Calculated properties

LaGe4C4 (space group P-6m2) by PBEsol+D3(BJ) -> volume 18.9 Å3/atom
IrCuZnGa (space group I-4m2, #119) by r²SCAN -> volume 13.3 Å3/atom
C₈H₂Cl₄O₄ (space group C2/m, #12), external pressure of 6 GPa by HSE06+D3 (remark: doubtful) -> effective mass of electrons 1.92 m₀
thallium(I) arsenate (space group P-43n, #218) by WC -> theoretical smallest valence-to-conduction band gap at the same k-point 1.630 eV
MnFe₈Pd₂Ni (space group Pmm2, #25) by GGA-PBEsol (remark: doubtful) -> volume 11.6 Å3/atom
CsB3S5 (space group P1) by GGA-PBEsol -> effective mass of electrons 1.05 m₀
LuCuO₂ (space group P6₃/mmc, #194) by r²SCAN -> compression modulus 139 GPa
Sr₂UCoO₆ (space group Fm-3m, #225) by HSE (remark: doubtful) -> electronic DOS in a window of about ±0.2 eV centered on the Fermi energy 0.465 states/eV per atom, DOS spin polarization near E_F -100 %
ScRuSn₅ (space group P4/mmm, #123) by GGA-PBEsol -> electronic DOS in a window of about ±0.2 eV centered on the Fermi energy 0.515 states/eV per atom, G_H 25.45 GPa, Hill Young's modulus E_H 69.36 GPa, stiffness matrix element C11 115.1 GPa, stiffness matrix element C12 70.26 GPa, stiffness matrix element C13 68.39 GPa
Rb₃OsS₄ (space group I4/mmm, #139) by GGA-PBEsol -> electronic DOS in a window of about ±0.2 eV centered on the Fermi energy 0.723 states/eV per atom, DOS spin polarization near E_F 30.87 %, maximum atom-resolved spin moment 0.405 μB
SrN₆ (space group P2₁/m, #11), +1% [100] uniaxial strain by PET-OMAD-S (machine-learned potential) -> volume 14.0 Å3/atom
Rb₂TeO₂F₄ (space group I4/m, #87), uniaxial ε_[100] = -2.25%, ε_⊥ = 0 by DD-r2SCANH -> theoretical VBM–CBM gap 8.70 eV